reaction 4/3 CoAl(s) + [CoCl2]2(g) → 10/3 Co(s) + 2/3 [AlCl3]2(g); optB88-vdW//rev-vdW-DF2 (remark: this method missed its lab check, putting depositions too far uphill); electronic reaction energy: -4.69 eV; reaction free energy with each gas at 1 bar (200 °C): -4.16 eV; reaction free energy with each gas at 1 bar (300 °C): -4.06 eV; reaction free energy with each gas at 1 bar (400 °C): -3.96 eV
reaction IrCp(CO)2(g) + 1/2 HCHO(g) → Ir(s) + CpH(g) + 5/2 CO(g); optB88-vdW//rev-vdW-DF2 (remark: this method missed its lab check, putting depositions too far uphill); electronic reaction energy: 1.30 eV; reaction free energy with each gas at 1 bar (200 °C): -0.21 eV; reaction free energy with each gas at 1 bar (300 °C): -0.50 eV; reaction free energy with each gas at 1 bar (400 °C): -0.78 eV
reaction 3 Rh(Me-amd)(CO)2(g) + 8 SiH3Cl(g) → Rh3Si4(s) + 3 CH3NCCH2(g) + 4 SiCl2(g) + 3 HCN(g) + 6 CO(g) + 33/2 H2(g), Me-amd: N,N'-dimethylacetamidinate; RPBE//rev-vdW-DF2 (remark: this method missed its lab check, putting depositions too far uphill); electronic reaction energy: 12.88 eV; reaction free energy with each gas at 1 bar (200 °C): -2.84 eV; reaction free energy with each gas at 1 bar (300 °C): -5.63 eV; reaction free energy with each gas at 1 bar (400 °C): -8.44 eV
the reaction 5 AlH3(N(CH3)3)(g) + TiF4(g) → Al3Ti(s) + 2 AlHF2(g) + 5 N(CH3)3(g) + 13/2 H2(g); optB88-vdW//rev-vdW-DF2 (remark: this method missed its lab check, putting depositions too far uphill); electronic reaction energy: 0.51 eV; reaction free energy with each gas at 1 bar (200 °C): -4.22 eV; reaction free energy with each gas at 1 bar (300 °C): -5.13 eV; reaction free energy with each gas at 1 bar (400 °C): -6.05 eV
reaction Mo(N(CH3)2)4(g) + 2 SiH(CH3)3(g) → Mo(s) + 2 Si(CH3)3(N(CH3)2)(g) + 2 HN(CH3)2(g); rev-vdW-DF2 (remark: this method missed its lab check, putting depositions too far uphill); electronic reaction energy: -2.36 eV; reaction free energy with each gas at 1 bar (200 °C): -2.94 eV; reaction free energy with each gas at 1 bar (300 °C): -3.09 eV; reaction free energy with each gas at 1 bar (400 °C): -3.25 eV
reaction PtF6(g) + 3 SiH3CH3(g) → PtSi(s) + 2 SiF3CH3(g) + 9/2 H2(g) + CH3(g); rev-vdW-DF2 (remark: this method missed its lab check, putting depositions too far uphill); electronic reaction energy: -16.08 eV; reaction free energy with each gas at 1 bar (200 °C): -18.11 eV; reaction free energy with each gas at 1 bar (300 °C): -18.49 eV; reaction free energy with each gas at 1 bar (400 °C): -18.88 eV
reaction TaF5(gas) + 39/4 SiH2Cl2(gas) ⟶ TaSi2(solid) + 5/4 SiF4(gas) + 13/2 SiHCl3(gas) + 13/2 H2(gas); optB88-vdW//rev-vdW-DF2 (remark: this method missed its lab check, putting depositions too far uphill); electronic reaction energy: -2.54 eV; reaction free energy with each gas at 1 bar (200 °C): -3.85 eV; reaction free energy with each gas at 1 bar (300 °C): -4.07 eV; reaction free energy with each gas at 1 bar (400 °C): -4.31 eV
reaction 3/2 Ir(s) + O3(g) → 3/2 IrO2(s); r2SCAN+rVV10//rev-vdW-DF2 (remark: not checked against measurements); electronic reaction energy: -6.27 eV; reaction free energy with each gas at 1 bar (200 °C): -5.12 eV; reaction free energy with each gas at 1 bar (300 °C): -4.90 eV; reaction free energy with each gas at 1 bar (400 °C): -4.68 eV
Ti(C6H6)2(g) + 2 SiCl4(g) + 4 H2(g) → TiSi2(s) + 2 C6H6(g) + 8 HCl(g); optB88-vdW//rev-vdW-DF2 (remark: this method missed its lab check, putting depositions too far uphill); electronic reaction energy: 4.86 eV; reaction free energy with each gas at 1 bar (200 °C): 2.64 eV; reaction free energy with each gas at 1 bar (300 °C): 2.17 eV; reaction free energy with each gas at 1 bar (400 °C): 1.71 eV
the reaction W((CH3)3CN)2(N(CH3)2)2(g) + 2/3 Si3H8(g) → WSi2(s) + 2 CH3C(CH2)CH3(g) + 2 CH3NCH2(g) + 5/3 H2(g) + 2 NH3(g); rev-vdW-DF2 (remark: this method missed its lab check, putting depositions too far uphill); electronic reaction energy: 1.24 eV; reaction free energy with each gas at 1 bar (200 °C): -3.03 eV; reaction free energy with each gas at 1 bar (300 °C): -3.86 eV; reaction free energy with each gas at 1 bar (400 °C): -4.69 eV
reaction 25/8 IrSi(s) + IrCl(CO)3(g) → 11/8 Ir3Si(s) + 3/2 SiO2(s) + 3 C(s) + 1/4 SiCl4(g); optB88-vdW//rev-vdW-DF2 (remark: this method missed its lab check, putting depositions too far uphill); electronic reaction energy: -7.94 eV; reaction free energy with each gas at 1 bar (200 °C): -6.50 eV; reaction free energy with each gas at 1 bar (300 °C): -6.23 eV; reaction free energy with each gas at 1 bar (400 °C): -5.94 eV
reaction 10/3 RhAl(s) + [RhCl(CO)2]2(g) → 4/3 Al2O3(s) + 16/3 Rh(s) + 4 C(s) + 1/3 [AlCl3]2(g); RPBE//rev-vdW-DF2 (remark: this method missed its lab check, putting depositions too far uphill); electronic reaction energy: -6.55 eV; reaction free energy with each gas at 1 bar (200 °C): -4.99 eV; reaction free energy with each gas at 1 bar (300 °C): -4.68 eV; reaction free energy with each gas at 1 bar (400 °C): -4.37 eV
overall reaction Ru(CH2CHCHCH2)(CO)3(g) + (3/4) CH3CH(CH3)OH(g) → Ru(s) + (3/4) CH3C(CH2)OH(g) + (1/4) CH2CHCHCH2(g) + 3 CH2CO(g); RPBE//rev-vdW-DF2 (remark: this method missed its lab check, putting depositions too far uphill); electronic reaction energy: 3.18 eV; reaction free energy with each gas at 1 bar (200 °C): 1.16 eV; reaction free energy with each gas at 1 bar (300 °C): 0.79 eV; reaction free energy with each gas at 1 bar (400 °C): 0.42 eV
the reaction Rh(acac)3(g) + 5/2 SiH2Cl2(g) → RhSi(s) + 3 CH3CCH(g) + 3/2 SiCl2(g) + 3 CH2CO(g) + 2 HCl(g) + 3 H2O(g), acac: acetylacetonate; r2SCAN+rVV10//rev-vdW-DF2 (remark: this method missed its lab check, putting depositions too far uphill); electronic reaction energy: 12.57 eV; reaction free energy with each gas at 1 bar (200 °C): 4.79 eV; reaction free energy with each gas at 1 bar (300 °C): 3.30 eV; reaction free energy with each gas at 1 bar (400 °C): 1.83 eV
reaction Rh(acac)(CO)2(g) + 19/4 O2(g) → Rh(s) + 3 CO2(g) + 4 CO(g) + 7/2 H2O(g), acac: acetylacetonate; rev-vdW-DF2 (remark: this method missed its lab check, putting depositions too far uphill); electronic reaction energy: -15.81 eV; reaction free energy with each gas at 1 bar (200 °C): -19.23 eV; reaction free energy with each gas at 1 bar (300 °C): -19.90 eV; reaction free energy with each gas at 1 bar (400 °C): -20.57 eV
reaction 29/4 NiSi2(s) + NiCp(NO)(g) → 1/4 Si3N4(s) + 33/4 NiSi(s) + 1/2 SiO2(s) + 5 SiC(s) + 5/2 H2(g); rev-vdW-DF2 (remark: this method missed its lab check, putting depositions too far uphill); electronic reaction energy: -11.01 eV; reaction free energy with each gas at 1 bar (200 °C): -11.57 eV; reaction free energy with each gas at 1 bar (300 °C): -11.58 eV; reaction free energy with each gas at 1 bar (400 °C): -11.60 eV
the reaction Co(Me-amd)2(g) + SiH3CH3(g) → CoSi(s) + HMe-amd(g) + CH3NCNCH3(g) + C2H4(g) + 2 H2(g), HMe-amd: N,N'-dimethylacetamidine, Me-amd: N,N'-dimethylacetamidinate; r2SCAN+rVV10//rev-vdW-DF2 (remark: this method missed its lab check, putting depositions too far uphill); electronic reaction energy: 0.46 eV; reaction free energy with each gas at 1 bar (200 °C): -1.51 eV; reaction free energy with each gas at 1 bar (300 °C): -1.88 eV; reaction free energy with each gas at 1 bar (400 °C): -2.25 eV
the reaction Ru(Me-amd)2(CO)2(g) → Ru(s) + 9/2 C(s) + CO2(g) + 2 N2(g) + 9/2 CH4(g), Me-amd: N,N'-dimethylacetamidinate; RPBE//rev-vdW-DF2 (remark: this method missed its lab check, putting depositions too far uphill); electronic reaction energy: -4.24 eV; reaction free energy with each gas at 1 bar (200 °C): -8.56 eV; reaction free energy with each gas at 1 bar (300 °C): -9.35 eV; reaction free energy with each gas at 1 bar (400 °C): -10.13 eV
the reaction 3 MoBr4(g) + 1/2 Si2Cl6(g) + 15/2 H2(g) → Mo3Si(s) + 12 HBr(g) + 3 HCl(g); optB88-vdW//rev-vdW-DF2 (remark: this method missed its lab check, putting depositions too far uphill); electronic reaction energy: 4.76 eV; reaction free energy with each gas at 1 bar (200 °C): 2.11 eV; reaction free energy with each gas at 1 bar (300 °C): 1.58 eV; reaction free energy with each gas at 1 bar (400 °C): 1.08 eV
reaction 6 Al(C2H5)3(g) + 1/2 [ScCl3]2(g) → Al3Sc(s) + 3 Al(C2H5)2Cl(g) + 12 C2H4(g) + 6 H2(g); optB88-vdW//rev-vdW-DF2 (remark: this method missed its lab check, putting depositions too far uphill); electronic reaction energy: 10.71 eV; reaction free energy with each gas at 1 bar (200 °C): 0.21 eV; reaction free energy with each gas at 1 bar (300 °C): -1.63 eV; reaction free energy with each gas at 1 bar (400 °C): -3.46 eV
reaction Ni(Me-amd)2(g) + 2 AlH(CH3)2(g) → Ni(s) + 2 Al(Me-amd)(CH3)2(g) + H2(g), Me-amd: N,N'-dimethylacetamidinate; rev-vdW-DF2 (remark: this method missed its lab check, putting depositions too far uphill); electronic reaction energy: -4.84 eV; reaction free energy with each gas at 1 bar (200 °C): -4.53 eV; reaction free energy with each gas at 1 bar (300 °C): -4.49 eV; reaction free energy with each gas at 1 bar (400 °C): -4.45 eV
the reaction 3/2 TiSi(s) + SiH3Cl(g) → 5/4 TiSi2(s) + 1/4 TiCl4(g) + 3/2 H2(g); optB88-vdW//rev-vdW-DF2 (remark: this method missed its lab check, putting depositions too far uphill); electronic reaction energy: -0.21 eV; reaction free energy with each gas at 1 bar (200 °C): -0.60 eV; reaction free energy with each gas at 1 bar (300 °C): -0.66 eV; reaction free energy with each gas at 1 bar (400 °C): -0.74 eV
the reaction 8 Al(CH3CH(CH2)CH3)3(g) + Ta(CH3)3Cl2(g) → Al3Ta(s) + 3 Al(CH3CH(CH2)CH3)2(CH3)(g) + 2 Al(CH3CH(CH2)CH3)2Cl(g) + 14 CH3C(CH2)CH3(g) + 7 H2(g); rev-vdW-DF2 (remark: this method missed its lab check, putting depositions too far uphill); electronic reaction energy: 7.21 eV; reaction free energy with each gas at 1 bar (200 °C): -7.01 eV; reaction free energy with each gas at 1 bar (300 °C): -9.55 eV; reaction free energy with each gas at 1 bar (400 °C): -12.09 eV
reaction Mo(s) + MoBr4(g) → 2 MoBr2(s); r2SCAN+rVV10//rev-vdW-DF2 (remark: this method missed its lab check, putting depositions too far uphill); electronic reaction energy: -2.61 eV; reaction free energy with each gas at 1 bar (200 °C): -1.39 eV; reaction free energy with each gas at 1 bar (300 °C): -1.16 eV; reaction free energy with each gas at 1 bar (400 °C): -0.92 eV
reaction MoCl5(g) + 13/2 Si2Cl6(g) → MoSi2(s) + 11 SiCl4(g); RPBE//rev-vdW-DF2 (remark: this method missed its lab check, putting depositions too far uphill); electronic reaction energy: -5.08 eV; reaction free energy with each gas at 1 bar (200 °C): -6.79 eV; reaction free energy with each gas at 1 bar (300 °C): -7.09 eV; reaction free energy with each gas at 1 bar (400 °C): -7.37 eV
reaction 2 Ru(chd)(CO)3(g) + Si3H8(g) → Ru2Si3(s) + 2 C6H6(g) + 6 CO(g) + 6 H2(g), chd: 1,3-cyclohexadiene; RPBE//rev-vdW-DF2 (remark: this method missed its lab check, putting depositions too far uphill); electronic reaction energy: 1.14 eV; reaction free energy with each gas at 1 bar (200 °C): -6.37 eV; reaction free energy with each gas at 1 bar (300 °C): -7.74 eV; reaction free energy with each gas at 1 bar (400 °C): -9.10 eV
reaction Co(Me-amd)2(g) + Al(C2H5)3(g) → CoAl(s) + 2 CH3CN(g) + 4 C2H4(g) + 2 HCN(g) + 9/2 H2(g), Me-amd: N,N'-dimethylacetamidinate; RPBE//rev-vdW-DF2 (remark: this method missed its lab check, putting depositions too far uphill); electronic reaction energy: 4.76 eV; reaction free energy with each gas at 1 bar (200 °C): -3.35 eV; reaction free energy with each gas at 1 bar (300 °C): -4.74 eV; reaction free energy with each gas at 1 bar (400 °C): -6.14 eV
reaction Ni(iPr-dad)2(g) + 3 AlH3(N(CH3)3)(g) → NiAl3(s) + 4 CH3CH(CH3)NCH2(g) + 3 N(CH3)3(g) + 5/2 H2(g), iPr-dad: 1,4-diisopropyl-1,4-diazabutadiene; optB88-vdW//rev-vdW-DF2 (remark: this method missed its lab check, putting depositions too far uphill); electronic reaction energy: 0.02 eV; reaction free energy with each gas at 1 bar (200 °C): -4.02 eV; reaction free energy with each gas at 1 bar (300 °C): -4.86 eV; reaction free energy with each gas at 1 bar (400 °C): -5.68 eV
reaction 5 TaCl5(g) + 25/3 NH3(g) → Ta5N6(s) + 7/6 N2(g) + 25 HCl(g); rev-vdW-DF2 (remark: this method missed its lab check, putting depositions too far uphill); electronic reaction energy: 12.80 eV; reaction free energy with each gas at 1 bar (200 °C): 3.05 eV; reaction free energy with each gas at 1 bar (300 °C): 1.53 eV; reaction free energy with each gas at 1 bar (400 °C): 0.00 eV
reaction Co(CO)3(NO)(g) + Si2H6(g) → CoSi2(s) + 3 CO(g) + 1/2 H2(g) + NH3(g) + H2O(g); optB88-vdW//rev-vdW-DF2 (remark: this method missed its lab check, putting depositions too far uphill); electronic reaction energy: -1.94 eV; reaction free energy with each gas at 1 bar (200 °C): -3.79 eV; reaction free energy with each gas at 1 bar (300 °C): -4.21 eV; reaction free energy with each gas at 1 bar (400 °C): -4.62 eV
reaction 2 TiAl(s) + TiCl4(g) → TiAl2(s) + 2 TiCl2(s); optB88-vdW//rev-vdW-DF2 (remark: this method missed its lab check, putting depositions too far uphill); electronic reaction energy: -1.98 eV; reaction free energy with each gas at 1 bar (200 °C): -0.76 eV; reaction free energy with each gas at 1 bar (300 °C): -0.52 eV; reaction free energy with each gas at 1 bar (400 °C): -0.29 eV
reaction Ru(chd)(CO)3(g) + 2 [Al(CH3)2Cl]2(g) → RuAl2(s) + 2 Al(CH3)Cl2(g) + chd(g) + 3 CO(g) + 6 CH3(g), chd: 1,3-cyclohexadiene; optB88-vdW//rev-vdW-DF2 (remark: this method missed its lab check, putting depositions too far uphill); electronic reaction energy: 14.45 eV; reaction free energy with each gas at 1 bar (200 °C): 7.33 eV; reaction free energy with each gas at 1 bar (300 °C): 6.02 eV; reaction free energy with each gas at 1 bar (400 °C): 4.74 eV